We ran r2SCAN+rVV10 on triclinic C2H4LiNaO5 in P-1, No. 2 and found that its isochoric specific heat at 298 K is 1.28 J/(g K). When orthorhombic Ca2GaSbSe5 in Cmc2_1, No. 36 is calculated with r2SCAN+rVV10, the isochoric specific heat at 298 K is 0.323 J/(g K). We ran r2SCAN on orthorhombic Rb2BeF4 (rubidium beryllium fluoride) in Pnma, No. 62 and found that its isochoric specific heat at 298 K is 0.562 J/(g K). We ran r2SCAN on rhombohedral MgPtSc2O6 (magnesium platinum scandium oxide) in R-3, No. 148 and found that its isochoric specific heat at 298 K is 0.456 J/(g K).